rhombohedral LaCuO3, point defect In_Cu, substitution level 1/8 by DFT-LDA -> N(E) within ~0.4 eV of EF 0.272 states/eV per atom
Zr4Ag3AuZn8 [Imm2] by HSE -> calculated band gap 0.00 eV
orthorhombic MgZn2NiO4 [No. 65] by MACE-MPA-0 (machine-learned potential) -> V/N 9.9 A^3/atom
YbPb [P4/mmm], (110) surface, 5.0 Å film by HISS (remark: doubtful) -> N(E) within ~0.2 eV of EF 0.372 states/eV per atom
monoclinic La6SbTe3S2 [No. 12], (0 1 0)-oriented surface, 19.6-Å-thick slab by WC -> N(E) within ~0.2 eV of EF 0.579 states/eV per atom
tetragonal YRuZn2 [No. 139], neutral point defect Y_Zn, 32-atom cell, μi = μi(pure element) by r²SCAN -> E_form 1.35 eV
orthorhombic K2CuBr3 [No. 62], point defect Se_Br (site 1 of 3), substitution level 1/24 by r²SCAN -> total spin magnetic moment of the cell 1 μB, largest local magnetic moment (spin contribution) 0.257 μB
rhombohedral Mg2Cr3GaS8 [No. 166] by GGA-PBEsol (remark: not the ground state) -> largest local magnetic moment (spin contribution) 2.766 μB
Ge3O4, (010) film, ≈12 Å thick, O → S substitution at the outermost O sites by vdW-DF-C09 -> calculated minimum direct band gap 1.338 eV
orthorhombic ordered In0.2Ga0.2Al0.6P [No. 44], (1 0 0)-oriented surface, 7.8-Å-thick slab by SCAN+rVV10 (remark: doubtful: it includes the strain energy of another functional's geometry) -> surface energy 1.04 J m⁻²
La2AuAl6Ge4 [R-3m], (10-11) surface, 7.3 Å film by PET-OMAD-S (machine-learned potential) -> surface energy 0.99 J m⁻²
tetragonal BaLaBi [No. 139] by GGA-PBEsol -> lowest zone-center optical phonon frequency (negative if imaginary) 44.89 cm^-1
ZrSnSSe3 [Pmn21], sheet, 1 layer by HSE06+D3(BJ) -> calculated band gap 0.53 eV
Sc4PtIn3 [P4/mmm] by r²SCAN -> unit-cell parameter a 3.254 Å, c lattice constant 16.03 Å
monoclinic Co4PtNi8 [No. 12] by r²SCAN -> formation energy per atom -0.02 eV per atom
In3GaTeSe3 [Cm] by rev-vdW-DF2 -> unit-cell parameter a 7.047 Å, lattice parameter b 4.070 Å, c lattice constant 16.90 Å, density 5.388 g/cm3, average distance from each atom to its closest neighbor 2.679 Å, mean In–neighbor distance (4 nearest neighbors) 2.728 Å
trigonal CoAu2CuSn4 [No. 156], neutral point defect V_Au (next to 1 Au, 1 Cu and 6 Sn), 32-atom cell, μi = μi(pure element) by rMS-RPBEl (remark: doubtful: it includes the strain energy of another functional's geometry) -> E_form 0.90 eV
BaPt4In6 [I-42m], (100) surface, 10.6 Å film by r²SCAN -> N(E) within ~0.2 eV of EF 0.514 states/eV per atom
Zr5TiN6 [C2/m], Hf substituting for Zr (site 1 of 3), 1 in 15 by GGA-PBEsol -> substitution energy 0.06 eV
monoclinic barium tungsten oxide [No. 15], point defect Pd_W, substitution level 1/4 by r2SCAN+SOC -> calculated widest DOS gap near the Fermi level EF 2.900 eV, calculated HOMO-LUMO energy gap ΔEHL 1.153 eV
monoclinic YAgS2 [No. 5] by GGA-PBEsol -> bulk modulus B0 76 GPa
Fe3Ni4Al [I4/mmm] by r²SCAN -> V/N 11.4 A^3/atom
SrHOCl [P63mc], (11-20) surface, 8.2 Å film by AM05 (remark: doubtful: it includes the strain energy of another functional's geometry) -> surface energy 0.48 J m⁻²
hexagonal CrRh2 [No. 194], (10-10)-oriented surface, 6.9-Å-thick slab by r²SCAN (remark: doubtful) -> surface energy 2.23 J m⁻²
silicon(IV) oxide, (10-11) film, ≈14 Å thick, O → S substitution at the outermost O sites by N12 -> ionization energy 6.31 eV
cubic TaCo2Al [No. 225], point defect Ni_Co, substitution level 1/16 by GGA-PBEsol -> N(E) within ~0.4 eV of EF 0.599 states/eV per atom, spin polarisation in the vicinity of the Fermi level 0.12 %, total spin magnetic moment of the cell 13.14 μB, largest local magnetic moment (spin contribution) 0.991 μB
tetragonal Hf2Ti2BiSb [No. 107], point defect In_Sb, substitution level 1/5 by PET-OMat-S (machine-learned potential) -> substitution energy 1.09 eV
ScTlGeCl6, (11-20) film, about 10 Å thick (on the ordered crystal's own axes) by GGA-PBEsol -> conduction band minimum below the vacuum level 3.65 eV
C14 TiCr2 [P63/mmc], (10-10) surface, 8.4 Å film by r2SCAN+rVV10 -> surface energy 3.32 J m⁻²
Nb3SiN [Cmcm], neutral N vacancy, 30-atom cell, from the pure elements by r2SCAN+SOC (remark: doubtful: it includes the strain energy of another functional's geometry) -> E_form 2.43 eV
Rb2LiLuCl6 [Fm-3m], Se substituting for Cl, 16.7% Se by r²SCAN (remark: doubtful) -> largest local magnetic moment (spin contribution) 0.608 μB
tetragonal Ca6MoO8 [No. 139], point defect Cu_Ca, substitution level 1/12 by GGA-PBEsol -> N(E) within ~0.4 eV of EF 0.271 states/eV per atom, spin polarisation in the vicinity of the Fermi level 86.36 %, total spin magnetic moment of the cell 3 μB, largest local magnetic moment (spin contribution) 1.061 μB